Calculated properties

compound; system; method; remark; decades of uptake selectivity, TiSi₂(001) over HfO₂, at 250 °C
bare C54-TiSi₂(001) vs. a-HfO₂ (6.7 OH/nm²); "initial uptake of MoO2Cl2 after the inhibitor acetylacetone (enol) (100 Pa; a full layer wherever it stays), precursor partial pressure 10 Pa"; transition-state theory on r2SCAN+rVV10 (no better than guessing on published processes); "this method missed its lab check on sticking probabilities; first steps on ideal surfaces, not a film's selectivity; one patch of a glass that a learned potential made; the slab has a lower form; this approach missed its lab check on selectivity; uptake on HfO2 is rough; uptake on TiSi2(001) is rough"; 6.3